Calculated properties

[PET-OMat-S (machine-learned potential)] chromium titanium vanadium carbide (Cr4TiVC4) in C2/m: formation energy = -0.3 eV per atom
[DFT-PBEsol] MgCd3SSe3 in R3m, +3.6% shear deformation between [1-100] and [11-20]: mean distance to the nearest neighbour = 2.568 Å, shortest distance from S to its first shell of neighbours = 2.527 Å, longest distance from S to its first shell of neighbours = 2.570 Å